orthorhombic Ga$_{5}$P$_{2}$Bi$_{3}$ (space group Imm2, #44) (-3% biaxial strain parallel to (100)) was studied in PBE, where its maximum distance from Bi to its first-shell neighbors equals 2.732 Å and its relative change in the (100) interplanar spacing equals 2.146 %.
Sn3S5Se (space group P3m1) (-2.25% biaxial strain in the (0001) plane) was studied in LDA, where its m$_{e}$* equals 0.31 mₑ.